Calculated properties

Fe at the Co position (Fe_Co) in CoF6Hf in Fm-3m (1 in 4) was studied in HSE06, where its net spin magnetisation per cell equals 9 μ_B and its largest single-site spin moment (m_max) equals 2.802 μ_B. Within r²SCAN, Ga at the Zn position (Ga_Zn) in HgTe2Zn in P63mc (1 in 8) (remark: doubtful: the moment doesn't fit the electron count, so bands are partly filled on this k-mesh) is found to have a net spin magnetisation per cell of 0.669 μ_B and a largest single-site spin moment (m_max) of 0.155 μ_B. Al at the Cd position (Al_Cd) (next to 3 S and 1 Se) in Cd3Mg3S2Se4 in P3m1 (1 in 12) was studied in r²SCAN+rVV10 (remark: doubtful: the moment doesn't fit the electron count, so bands are partly filled on this k-mesh), where its net spin magnetisation per cell equals 0.778 μ_B and its largest single-site spin moment (m_max) equals 0.046 μ_B. Within rVV10, Y at the Mo position (Y_Mo) in 2H-MoSe2 (1 in 8) (remark: doubtful: the moment doesn't fit the electron count, so bands are partly filled on this k-mesh) is found to have a net spin magnetisation per cell of 2.789 μ_B and a largest single-site spin moment (m_max) of 0.559 μ_B. Sb at the S position (Sb_S) in Li2PbS2Se2Sn in C2 (1 in 8) was studied in optB88-vdW, where its net spin magnetisation per cell equals 0.997 μ_B and its largest single-site spin moment (m_max) equals 0.266 μ_B. Y substituting for Hf in MnHfF6 in Fm-3m (1 in 4) was studied in r²SCAN50, where its net spin magnetisation per cell equals 19 μ_B and its largest single-site spin moment (m_max) equals 4.714 μ_B. A neutral As vacancy defect (Vac_As) in AsCa2H in Cmcm (32-atom cell) was studied in GAM, where its net spin magnetisation per cell equals 1.001 μ_B and its largest single-site spin moment (m_max) equals 0.047 μ_B. Within PBE0-1/3, P substituting for O in Ba2SnTiO6 in Fm-3m (4.17% P) is found to have a net spin magnetisation per cell of 1 μ_B and a largest single-site spin moment (m_max) of 0.378 μ_B. Within LDA, a neutral P self-interstitial (P_i) in Ga3In2P5 in C2 (30-atom cell) (remark: doubtful: the moment doesn't fit the electron count, so bands are partly filled on this k-mesh) is found to have a net spin magnetisation per cell of 0.852 μ_B and a largest single-site spin moment (m_max) of 0.324 μ_B. Ta at the Ni position (Ta_Ni) (site 1 of 2) in α-MoNiO4 (1 in 4) was studied in r²SCAN (remark: doubtful), where its net spin magnetisation per cell equals 5 μ_B. A neutral As-on-In antisite (As_In) (site 2 of 4) in Al2As7GaIn4 in R3m (42-atom cell) was studied in PBEsol, where its net spin magnetisation per cell equals 0.079 μ_B and its largest single-site spin moment (m_max) equals 0.012 μ_B. Within PBEsol, a neutral Sc vacancy in BaSc2HfO6 in Pmc21 (40-atom cell) is found to have a net spin magnetisation per cell of 2.989 μ_B and a largest single-site spin moment (m_max) of 0.639 μ_B.